Simulation summary

| compound | symmetry | case | method | result |
|---|---|---|---|---|
| Ga3AlN4 | P-43m | +1.6% biaxial strain in the (001) plane, other dimensions held | GFN1-xTB (tight binding) | E_strain 4.348 meV atom⁻¹; half-trace of the in-plane stress tensor (compression negative) 3.256 GPa |
| LaCu2Sn2 | P4/nmm | +4.5% [001] uniaxial strain | DFT-r2SCAN | E_strain 10.43 meV atom⁻¹; uniaxial stress (tension positive) 3.625 GPa |
| anatase titania | I4_1/amd | -3% equibiaxial strain in (110), other strain components zero | RPBE | E_strain 25.45 meV atom⁻¹; half-trace of the in-plane stress tensor (compression negative) -12.02 GPa |
| SrPbTi2O6 | P4/mmm | (001) in-plane biaxial strain of +2.4% | DFT-r2SCAN | E_strain 14.86 meV atom⁻¹; half-trace of the in-plane stress tensor (compression negative) 7.861 GPa |
| FeCoMnNi | Pmmm | -1% [100] uniaxial strain | MEAM (force field) | E_strain 0.442 meV atom⁻¹; uniaxial stress (tension positive) -1.216 GPa |
| In3GaP4 | P-4m2 | (001) in-plane biaxial strain of +0.8% | MACE-MPA-0+D3(BJ) (machine-learned potential) | E_strain 0.862 meV atom⁻¹; half-trace of the in-plane stress tensor (compression negative) 0.692 GPa |
| InGaN2 | Pmn21 | -2% biaxial strain in the (001) plane | PET-OMat-S (machine-learned potential) | E_strain 11.12 meV atom⁻¹; half-trace of the in-plane stress tensor (compression negative) -6.671 GPa |
| ZnSnBr6 | - | freestanding sheet, biaxially strained in plane by +4% | RPBE+D3 | E_strain 13.77 meV atom⁻¹; average in-plane stress (tensile positive) 1.097 N/m |